{"compound": "PbCuF4", "space_group": "C2/m", "method": "optPBE-vdW", "maximum local spin moment [μB]": 0.680}